Computed values

Compound, Space group, Theory, Formation energy from the elements [eV atom⁻¹]
AuScO2, P63/mmc, r²SCAN, -2.4
Ca3Ag4Al7, C2/m, r²SCAN, -0.3
ScInS3, Cmc2_1, r²SCAN+rVV10, -1.4
V12AuGa3, Pmmm, PBEsol, -0.2
Zr4ON, I4_1md, r²SCAN, -1.7
Fe7Ti3O15, P-1, r²SCAN+U, -2.2
SrGa2O4, P21/c, HSE06, -2.3
Zr6GaC4, Cmcm, r²SCAN, -0.9